{"compound": "In2BSb3", "space_group": "P-3m1", "method": "DFT-PBEsol", "electronic density of states near the Fermi level (within about 0.2 eV) [states/eV per atom]": 0.443}
{"compound": "ordered FeS0.25Te0.75", "space_group": "Pmm2", "system": "(100) biaxial strain, ε = +1%", "method": "DFT-PBEsol", "remark": "doubtful", "longest Te–neighbour distance in the first coordination sphere [Å]": 2.556, "relative change in the (100) interplanar spacing [%]": -0.362}
{"compound": "TiIn", "space_group": "P4/mmm", "method": "DFT-PBEsol", "bulk modulus B [GPa]": 109}
{"compound": "10H-zinc sulfide", "space_group": "P63mc", "system": "-3% uniaxial strain parallel to [1-100]", "method": "GLLB-SC", "calculated minimum direct energy gap [eV]": 3.645, "experimental value": "unstrained ZnS (cubic, F-43m): band gap = 3.67 eV (298 K)"}
{"compound": "HfC", "space_group": "P63mc", "system": "started as P63mc (form 2)", "method": "DFT-PBE", "energy per atom referenced to form 1 in space group P63mc [meV per atom]": 33.65}
{"compound": "Cr3Pt9Ga4", "space_group": "P4/mmm", "method": "DFT-PBE", "unit-cell edge length a [Å]": 5.685, "c [Å]": 7.430}
{"compound": "GeSc2Te4", "space_group": "R-3m", "method": "rVV10", "electron band mass [m_e]": 1.26}
{"compound": "Pt2GeSi2", "space_group": "I4/mmm", "method": "MACE-MPA-0 (machine-learned potential)", "remark": "doubtful: it relaxed to a cell whose proportions differ from the given one's by over 8%", "mean atomic volume [Å^3/atom]": 17}
{"compound": "HfVO4", "space_group": "Cmmm", "method": "BLYP", "ΔE_f [eV atom⁻¹]": -3.0}
{"compound": "Li2PdO2", "space_group": "Immm", "system": "-0.75% uniaxial strain parallel to [010]", "method": "DFT-PBEsol", "strain energy per atom [meV per atom]": 0.328, "σ_uniaxial (tensile > 0) [GPa]": -0.982}
{"compound": "Na3LiMnO3", "space_group": "Cc", "method": "PBE+U", "mean atomic volume [Å^3/atom]": 15}
{"compound": "Pt5Pd3Si8", "space_group": "Pm", "method": "PET-OMAD-S (machine-learned potential)", "shear modulus (VRH average) [GPa]": 63.51, "Young's modulus (Voigt–Reuss–Hill average) [GPa]": 170.0}